Simulation summary

orthorhombic CaPb2F6 (Immm, orthorhombic) was studied in HSE06+BSE, where its binding energy of the lowest direct exciton equals 0.928 eV, its energy of the lowest bright exciton equals 5.164 eV and its refractive index at 589 nm with excitons equals 1.891.
Within HSE06+BSE, rhombohedral PbB2SnO6 (R-3, rhombohedral) is found to have a binding energy of the lowest direct exciton of 0.647 eV, an energy of the lowest bright exciton of 4.829 eV and a refractive index at 589 nm with excitons of 2.076.
Within HSE06+BSE, tetragonal ZrSnO4 (I-4m2, tetragonal) (+0.8% biaxial strain in the (001) plane) is found to have a binding energy of the lowest direct exciton of 0.441 eV, an energy of the lowest bright exciton of 4.713 eV and a refractive index at 589 nm with excitons of 2.086.
Within HSE06+BSE, PdF2-type MgF2 is found to have a binding energy of the lowest direct exciton of 1.474 eV, an energy of the lowest bright exciton of 7.879 eV and a refractive index at 589 nm with excitons of 1.458. When MgF2 (tetragonal, P42/mnm) is measured, the refractive index is 1.38 (anisotropic).
Ca2MoO5 (C2) (at 6 GPa) was studied in HSE06+BSE, where its binding energy of the lowest direct exciton equals 1.724 eV, its energy of the lowest bright exciton equals 3.433 eV and its refractive index at 589 nm with excitons equals 2.065.
Within HSE06+BSE, cubic Rb2PbZnF6 (Fm-3m, cubic) (on the lattice of Rb2CdZnF6) is found to have a binding energy of the lowest direct exciton of 1.246 eV, an energy of the lowest bright exciton of 4.927 eV and a refractive index at 589 nm with excitons of 1.733.
Within HSE06+BSE, orthorhombic tridymite (SiO2) (C2221) (-1% uniaxial strain along [001]) is found to have a binding energy of the lowest direct exciton of 1.319 eV and a refractive index at 589 nm with excitons of 1.531. In experiments on unstrained SiO2 (quartz, P3121), the refractive index is 1.553 (at 589.3 nm, 293 K). In experiments on unstrained SiO2 (α-quartz, P3121), the exciton binding energy is 0.6 eV (single crystal, approximate, absorption edge minus first exciton peak).
orthorhombic RbCa2Cl5 (Immm, orthorhombic) (at 1.5 GPa) was studied in HSE06+BSE, where its binding energy of the lowest direct exciton equals 0.962 eV, its energy of the lowest bright exciton equals 5.594 eV and its refractive index at 589 nm with excitons equals 1.833.
double perovskite Sr2AlTaO6 (-1.2% uniaxial strain along [001]) was studied in HSE06+BSE, where its binding energy of the lowest direct exciton equals 0.663 eV and its refractive index at 589 nm with excitons equals 2.115.
Within HSE06+BSE, orthorhombic ZrV2O4 (Imma, orthorhombic) is found to have a binding energy of the lowest direct exciton of 0.519 eV.
Within G0W0+BSE, rhombohedral MgAl2TiO6 (R3, rhombohedral) (-2.4% uniaxial strain along [0001]) is found to have a binding energy of the lowest direct exciton of 1.195 eV, an energy of the lowest bright exciton of 5.284 eV and a refractive index at 589 nm with excitons of 1.951.
trigonal La3LuO6 (P3m1, trigonal) was studied in HSE06+BSE (remark: doubtful), where its binding energy of the lowest direct exciton equals 0.574 eV and its refractive index at 589 nm with excitons equals 2.171.
cubic LiVF6 (Fm-3m, cubic) was studied in HSE06+BSE, where its binding energy of the lowest direct exciton equals 3.724 eV and its energy of the lowest bright exciton equals 2.676 eV.
Within evGW0+BSE, rhombohedral K3PS3 (R3m, rhombohedral) is found to have a binding energy of the lowest direct exciton of 1.314 eV, an energy of the lowest bright exciton of 4.217 eV and a refractive index at 589 nm with excitons of 1.976.
tetragonal Na3H2At (I4/mmm, tetragonal) (+2% biaxial strain in the (001) plane, other dimensions held) was studied in HSE06+BSE, where its binding energy of the lowest direct exciton equals 0.640 eV, its energy of the lowest bright exciton equals 3.740 eV and its refractive index at 589 nm with excitons equals 2.253.
RbMgN3O6 (R3) was studied in HSE06+BSE, where its binding energy of the lowest direct exciton equals 3.721 eV and its energy of the lowest bright exciton equals 3.393 eV.
Within G0W0+BSE, SrSnSb2O8 (C2/m) is found to have a binding energy of the lowest direct exciton of 0.709 eV, an energy of the lowest bright exciton of 3.286 eV and a refractive index at 589 nm with excitons of 1.922.
tetragonal LuScV2O8 (I-4m2, tetragonal) was studied in HSE06+BSE (remark: doubtful), where its binding energy of the lowest direct exciton equals 0.757 eV and its refractive index at 589 nm with excitons equals 2.241.
rhombohedral KNCO (R3m, rhombohedral) was studied in HSE06+BSE, where its binding energy of the lowest direct exciton equals 2.443 eV, its energy of the lowest bright exciton equals 3.668 eV and its refractive index at 589 nm with excitons equals 1.557.
Within HSE06+BSE, monoclinic RbAsS2 (Cc, monoclinic) (+1% biaxial strain in the (010) plane) is found to have a binding energy of the lowest direct exciton of 1.012 eV and an energy of the lowest bright exciton of 1.858 eV.
tetragonal BeSeO4 (I-4, tetragonal) was studied in HSE06+BSE, where its binding energy of the lowest direct exciton equals 2.718 eV, its energy of the lowest bright exciton equals 5.226 eV and its refractive index at 589 nm with excitons equals 1.720. Measurements on BeSeO4 (phase not stated) find a refractive index of 1.542 (at 589 nm, only one index listed).
Ca4N2ClI (P-6m2) (-1% uniaxial strain along [11-20]) was studied in G0W0+BSE, where its binding energy of the lowest direct exciton equals 0.656 eV, its energy of the lowest bright exciton equals 3.324 eV and its refractive index at 589 nm with excitons equals 2.313.
Within HSE06+BSE, β-Si3N4 (P63/m) is found to have a binding energy of the lowest direct exciton of 0.429 eV and a refractive index at 589 nm with excitons of 2.052. As measured, it has a refractive index of 2.02 (β, single crystal, at 589 nm, in the basal plane, immersion). As measured, Si3N4 (γ, spinel, Fd-3m) has an exciton binding energy of 0.65 eV (approximate).
LaYO3 (R-3) was studied in HSE06+BSE (remark: doubtful), where its binding energy of the lowest direct exciton equals 0.713 eV, its energy of the lowest bright exciton equals 5.146 eV and its refractive index at 589 nm with excitons equals 2.127.